## BeF4Mg (space group Cmcm, orthorhombic)
PBE0 results
net spin moment: 0.0 μB/atom

## Fr5Zr2Br2F11 (space group C2/m)
DFT (r2SCAN) results
net spin moment: 0.0 μB/atom

## C2K2O5 (space group Pmc21, orthorhombic)
DFT (r2SCAN) results
net spin moment: 0.0 μB/atom

## LuN4Sc3 (space group Pm-3m, cubic)
DFT (r2SCAN) results
net spin moment: 0.0 μB/atom